BEEF-vdW run on La2Cu3GaGe4 [P-4m2], neutral Ga(Ge) defect (site 3 of 3), supercell size: 30 atoms finished: density of states within about 0.4 eV of the Fermi level = 0.302 states/eV per atom